- Ni4Be3Si (space group Im-3m): DFT-r2SCAN electrical resistivity at 300 K 13.2 μΩ·cm
- MgPd<sub>2</sub>In (space group Fm-3m, no. 225): DFT-PBEsol magnetic moment per atom 0.00 Bohr magnetons per atom
- Pm2GeBr2 (space group R-3m): r2SCAN with spin-orbit coupling peak thermoelectric power factor (PF) for electrons at 600 K with a constant relaxation time of 10 fs 48.4 μW/(cm K²), p-type PF_max (600 K, τ = 10 fs) 44.0 μW/(cm K²), maximum p-type power factor along the best axis at 600 K (τ = 10 fs) 66.2 μW/(cm K²), transport effective mass of holes for p = 10²⁰ cm⁻³ at 600 K 1.37 m₀
- Na<sub>2</sub>CO<sub>3</sub> (space group C2/m, no. 12): HSE06+D3 formation energy per atom -1.87 eV/atom; vs expt.: formation enthalpy -1131 kJ/mol (298 K)
- Sr<sub>2</sub>CeO<sub>4</sub> (space group Pbam, no. 55): DFT-r2SCAN ρ 5.51 g/cm³, energy above the lowest-energy combination of other phases -36 meV/atom, cohesive energy 6.04 eV/atom
- CaYSn<sub>6</sub> (space group Fm-3m, no. 225): DFT-r2SCAN formation energy per atom -0.39 eV/atom
- LiCoTaSe<sub>4</sub> (space group R3m, no. 160): linear response in PBEsol electron-phonon coupling constant 0.99
- BaOs2P2 (space group I4/mmm): DFT-r2SCAN formation energy per atom -0.81 eV/atom
- AsPS<sub>3</sub> (space group P1, no. 1): r2SCAN+D4 formation energy per atom -0.17 eV/atom
- CsGaSeBr<sub>2</sub> (space group P-1, no. 2): DFT-r2SCAN formation energy per atom -1.34 eV/atom
- Th<sub>2</sub>N<sub>2</sub>I (space group I4/mmm, no. 139): DFT-r2SCAN formation energy per atom -1.83 eV/atom
- LuIr2Ge2 (space group I4/mmm): DFT-r2SCAN formation energy per atom -0.75 eV/atom
- Be2PdS3 (space group P-4m2): DFT-r2SCAN formation energy per atom -0.95 eV/atom
- Y<sub>2</sub>PdAg<sub>2</sub> (space group I4/mmm, no. 139): DFT-r2SCAN average volume per atom 21.3 Å3/atom
- TlCaBr<sub>2</sub>Cl (space group Amm2, no. 38): r2SCAN+rVV10 magnetic moment per atom 0.00 Bohr magnetons per atom
- Ba<sub>2</sub>HfPoO<sub>6</sub> (space group C2/m, no. 12): DFT-PBEsol formation energy per atom -2.64 eV/atom